First-principles data

[r²SCAN+rVV10] bare NiAl(110) surface, surface Al atom (bonded to 6 Ni and 4 Al, and to O of the adsorbate; 0.1 Å above the adsorbate-free surface's top heavy atom) beside intact adsorbed phenol, coverage 1.08 × 10¹⁴ cm⁻²: smallest bonded Al–Ni distance = 2.48 angstrom, longest Al–Ni bond = 2.64 angstrom, shortest Al-Al bond distance = 2.85 angstrom, max. Al-Al bond distance = 3.01 angstrom, Al(surface)-O(adsorbate) bond distance = 2.19 angstrom